First-principles data

* fluorinated monoclinic HfO2(-111), with 18.3 F per nm², surface O atom (bonded to 3 Hf; 3.2 Å below the adsorbate-free surface's top heavy atom; one of 3 alike) beside intact adsorbed HfCp(NMe2)3, coverage 0.76 per nm²: r²SCAN on r²SCAN+rVV10 geometries (remark: the surface is metastable, as it has a lower form; a bond of the surface opens) ground-state Bader charge of O -1.29 e, net Bader charge of the core-ionized oxygen atom, core-hole charge included -0.78 e, range of initial-state O 1s core-level shifts among like atoms (max − min) 0.26 eV
* shorted capacitor of tetragonal (P4mm) BaTiO3 (001) on SrO-ended SrRuO3(001) and under TiN(001), 17 cation planes thick, ending in TiO2, cubic perovskite SrRuO3 and rock-salt TiN strained to fit the film, abrupt single-domain model, polarized away from the top interface: r²SCAN+rVV10 (remark: not checked against measurements; the top electrode is strained by up to 6.1%; a band edge is near the Fermi level in r2SCAN+rVV10, so carriers may spill into the film) out-of-plane polarisation P_⊥ (film-centre structure, zero field) 34.3 μC/cm2
* amorphous In-Ga-Zn oxide (In:Ga:Zn = 2:3:1), H atom (neighbours In at 1.96 Å (which has 5 O), In at 2.02 Å (4 O); nearest O at 2.55 and 2.64 Å) at interstitial H (charge -1; as H on metal; nearest metals In at 2.0 Å, In at 2.0 Å, Ga at 2.6 Å, Zn at 3.2 Å and In at 3.3 Å): HSE06 on r²SCAN geometries (remark: such values missed their lab check, which had only other elements; a learned potential made the glass; usually not the lowest form at this charge) ²H quadrupole coupling constant C_Q 0.048 MHz, electric field gradient asymmetry parameter 0.13
* IrO2 (iridium oxide) (P42/mnm), vacancy-mediated migration of Ge, on the Ir sublattice, in a pair with one Ir vacancy: PBEsol on r²SCAN geometries (remark: not checked against measurements) vacancy–solute binding energy, positive for attraction 0.00 eV